Calculated properties

Compound & Symmetry & Case & Functional & Remark & Energy relative to the ordered Cmmm structure [meV per atom] \\
\hline
Sc3LaN4 & Cmmm & chemically ordered, P-1 & DFT (PBEsol) & doubtful: it includes the strain energy of another functional's geometry & -0.001 \\